Computed values

Compound; Symmetry; System; Method; Result
ruthenium metal (Ru); P6₃/mmc; atomic H_ads on the (0001) face, H adsorbed in an fcc hollow at the close-packed B-type step ({111}-like microfacet) and coordinated to 2 edge and 1 terrace Ru, one adsorbate per 8.1 Å of step, unreconstructed stepped (011̄9) surface, alternating A- and B-type steps, average terrace width 10.5 Å; DFT-PBEsol; "height above the unrelaxed step edge 1.02 Å; offset from the unrelaxed step edge towards the lower terrace -0.73 Å; shortest H-Ru distance 1.88 Å"
molybdenum (Mo); Im3̄m; atomic H_ads on the (110) face, unreconstructed, with the step along [1-11], on the vicinal (5 4 -1) surface with terraces 11.5 Å wide, one H per 8.1 Å of step, with H at the step, bonded to 2 Mo of the step's foot and 1 Mo of the terrace; DFT-PBEsol; "height above the unrelaxed step edge -1.07 Å; offset from the unrelaxed step edge towards the lower terrace 2.26 Å; shortest H-Mo distance 1.93 Å"
Cu; Fm-3m; solute Ag on the (111) surface, unreconstructed, with the A step (close-packed, with a square microfacet), on the vicinal (557) surface with terraces 12.4 Å wide, one Ag per 7.6 Å of step, with Ag in place of a top-layer Cu atom at the step's foot; DFT-PBEsol; "height above the unrelaxed step edge -1.81 Å; offset from the unrelaxed step edge towards the lower terrace 1.55 Å; shortest Ag-Cu distance 2.54 Å"
nickel (Ni); Fm3̄m; Ag impurity on the (111) surface, vicinal (332) face without reconstruction, 11.3 Å terraces separated by close-packed B ledges (triangular microfacets), one ledge-attached Ag adatom per 7.3 Å of ledge; DFT-PBEsol; "height above the unrelaxed step edge 0.14 Å; offset from the unrelaxed step edge towards the lower terrace 2.22 Å; shortest Ag-Ni distance 2.58 Å"